Calculated properties

Task: estimate the PBEsol on HSE06 geometries result for manganese replacing silicon (Mn_{Si}) in beta-N4Si3 in P63/m (charge -2, spin 5/2, about Cs symmetry, nucleus: N with 2 Si at 1.65 Å and 1 Mn at 1.98 Å, 1.98 Å from the atom with the most spin).
Answer: isotropic hyperfine parameter A_iso of ¹⁴N 0.86 MHz, nitrogen-14 anisotropic hyperfine parameter (A∥ − a)/2 0.35 MHz, C_Q(¹⁴N) 1.24 MHz and Voronoi atomic spin population ρ 0.110 electrons